Computed values

Task: estimate the DFT-r2SCAN result for C1 Hf4 Mg2 N1 (P-3m1, No. 164).
Answer: DOS within ~0.2 eV of E$_{F}$ 0.455 states/eV per atom